First-principles data

rev-vdW-DF2 predicts that SbSiSe3 (R-3) has a volume of 26.4 Å³/atom.
DFT (r2SCAN) predicts that NiTi3N4 (P21/m) has a volumetric mass density of 5.16 g cm⁻³, a cohesive energy per atom of 6.13 eV/atom and a density of states at the Fermi energy of 0.31 per eV per atom.
G0W0 with the Bethe-Salpeter equation (from r2SCAN) predicts that Na3PSe4 (P-421c) has a computed G0W0+BSE optical gap of 2.69 eV, a lowest direct exciton energy (G0W0+BSE) of 2.69 eV and a computed Eb of the optical-gap exciton of 0.29 eV.
r2SCAN0 predicts that double perovskite Cs2NaScF6 has a computed lowest direct bandgap of 10.82 eV, a volumetric mass density of 4.38 g cm⁻³ and an energy relative to the most stable decomposition products of -34 meV/atom.